compound  system  theory  remark  result
clean TiN(100)  inhibitor layer of 1,2,4-triazole (bound by triazole → C2H2N3* + ½ H2), lateral cell area: 1.78 nm²  RPBE//r2SCAN+rVV10  r2SCAN+rVV10 missed its lab check on layers' densities and losses  saturation coverage (until sites run out or further molecules gain over 1.2 eV less than the first) 4.5 molecules per nm²
amorphous SiO2 with 4.1×10¹⁴ OH/cm²  inhibitor layer of octylphosphonic acid (bound by OctPO3H2 + OH* → PC8H18O3* + H2O), lateral cell area: 1.45 nm²  rev-vdW-DF2//r2SCAN+rVV10  r2SCAN+rVV10 missed its lab check on layers' densities and losses; one patch of a glass that a learned potential made; the slab has a lower form  saturation coverage (until sites run out or further molecules gain over 0.6 eV less than the first) 2.8 molecules per nm²
bare copper(111)  inhibitor layer of acetic acid (bound by AcOH → C2H3O2* + ½ H2), lateral cell area: 1.48 nm²  rev-vdW-DF2//r2SCAN+rVV10  r2SCAN+rVV10 missed its lab check on layers' densities and losses  saturation coverage (until sites run out or further molecules gain over 0.5 eV less than the first) 6.7 molecules per nm²
amorphous Ta2O5 with 4.7×10¹⁴ OH/cm²  inhibitor layer of butanethiol (bound by BuSH + OH* → C4H9S* + H2O), lateral cell area: 1.27 nm²  r2SCAN+rVV10  this method missed its lab check on layers' densities and losses; one patch of a glass that a learned potential made; the full layer is unfavourable at 200 °C and 100 Pa; the slab has a lower form  saturation coverage (until sites run out or further molecules gain over 0.6 eV less than the first) 3.1 molecules per nm²
Cu2O(100) with a bridging OH density of 5.6 nm⁻², as a model of the native oxide on Cu  inhibitor layer of acetic acid (bound by AcOH + OH* → C2H3O2* + H2O), lateral cell area: 1.43 nm²  rev-vdW-DF2//r2SCAN+rVV10  r2SCAN+rVV10 missed its lab check on layers' densities and losses  saturation coverage (until sites run out or further molecules gain over 0.7 eV less than the first) 5.6 molecules per nm²
pristine amorphous HfO2  inhibitor layer of butanethiol (bound by BuSH → C4H9S* + H*), lateral cell area: 1.19 nm²  ωB97M-V//r2SCAN+rVV10  r2SCAN+rVV10 missed its lab check on layers' densities and losses; one more molecule would fit; one patch of a glass that a learned potential made  saturation coverage (until sites run out or further molecules gain over 0.5 eV less than the first) 1.7 molecules per nm²
amorphous Al2O3 with 7.2×10¹⁴ OH/cm²  inhibitor layer of acetic acid (bound by AcOH + OH* → C2H3O2* + H2O), lateral cell area: 1.11 nm²  rev-vdW-DF2//r2SCAN+rVV10  r2SCAN+rVV10 missed its lab check on layers' densities and losses; one patch of a glass that a learned potential made; the full layer is unfavourable at 200 °C and 100 Pa; the slab has a lower form  saturation coverage (until sites run out or further molecules gain over 1.1 eV less than the first) 5.4 molecules per nm²
bare ruthenium(0001)  inhibitor layer of 1-octanethiol (bound by OctSH → C8H17S* + ½ H2), lateral cell area: 1.57 nm²  RPBE//r2SCAN+rVV10  r2SCAN+rVV10 missed its lab check on layers' densities and losses  saturation coverage (until sites run out or further molecules gain over 2.0 eV less than the first) 5.7 molecules per nm²